* gaseous RhH(PF3)2, name: hydridobis(trifluorophosphine)rhodium: binary-encounter-Bethe (BEB) theory on G0W0 levels//ωB97X-D3(BJ) (remark: not checked against measurements) peak total electron-impact ionization cross section 18.9 Å², electron energy at the peak of the ionization cross section 97 eV